Ru [P63/mmc, hexagonal], Cu_Ru-C_i pair, 96-site cell, d_pair = 4.48 Å, 1 host neighbor in common, CN(C–Ru) = 6 by DFT-r2SCAN → shortest C-Ru distance 1.96 Å